Q: What does transition-state theory on optB88-vdW//r2SCAN+rVV10 (no better than guessing on published processes) give for the initial uptake of bis(ethylcyclopentadienyl)ruthenium after the inhibitor trichloro(propyl)silane (100 Pa; a full layer wherever it stays) on pristine Cu(111) against a methylated amorphous SiO2 model of SiOCH bearing 2.8 Si-CH3 and 1.4 OH groups per nm² (precursor pressure of 10 Pa) (remark: r2SCAN+rVV10 missed its lab check on sticking probabilities; first steps on ideal surfaces, not a film's selectivity; one patch of a glass that a learned potential made; the limits are for a further step that takes 1 s or no time; the slab may have a lower form; this approach missed its lab check on selectivity; uptake on Cu(111) may be too high; uptake on SiOCH may be too high)?
A: The lower limit of log10 of the uptake rate on Cu(111) over that on SiOCH (150 °C) is 9.4, the lower limit of log10 of the uptake rate on Cu(111) over that on SiOCH (250 °C) is 9.8, the lower limit of log10 of the uptake rate on Cu(111) over that on SiOCH (350 °C) is 7.6, the upper limit of log10 of the uptake rate on Cu(111) over that on SiOCH (150 °C) is 18.1, the upper limit of log10 of the uptake rate on Cu(111) over that on SiOCH (250 °C) is 13.2 and the upper limit of log10 of the uptake rate on Cu(111) over that on SiOCH (350 °C) is 10.4.